DFT results

When C1 Cr1 Li2 O7 P1 (space group #4) is calculated with r2SCAN+U, the calculated energy band gap is 3.61 eV.
When Mg(ClO₃)₂·2H₂O (space group #14) is calculated with r2SCAN+rVV10, the C11 is 34.4 GPa, the C12 is 15.8 GPa, the C13 is 13.9 GPa, the C22 is 37.2 GPa, the C23 is 25.0 GPa and the C33 is 64.1 GPa.
When Rh2Si (space group Fm-3m) is calculated with r2SCAN, the real part of the dielectric constant at a wavelength of 633 nm is -8.8 and the imaginary part of the dielectric function at 633 nm is 11.
When Cl6 Cs2 Fe1 Pb1 (space group #71) is calculated with r2SCAN+U+rVV10, the calculated E_g^dir is 3.02 eV and the calculated band gap including spin-orbit coupling is 2.81 eV.
When B2 Mn3 Sc1 (space group #191) is calculated with r2SCAN, the μ_0M_s is 1.05 T and the electron spin polarisation at ε_F is -3 %.
When F7 Sb1 Xe1 (space group #14) is calculated with r2SCAN+rVV10, the electron effective mass along the b axis is 1.9 m0, the electron mass 5° off the c-axis is 2.7 m0 and the electron eff. mass (5° off the (100) normal) is 4.0 m0.
When La1 Mg1 Rh1 Sn2 (space group #129) is calculated with r2SCAN, the volume-normalised absorption cross-section of a small spherical particle in water over 400–700 nm is 18 μm²/μm³ and the volume-normalised absorption cross-section of a small spherical particle in water over 700–1350 nm is 6.3 μm²/μm³.
When Sc2Zr2Zn (space group I4/mmm) is calculated with r2SCAN, the number of interstitial electrons per formula unit is 0.03.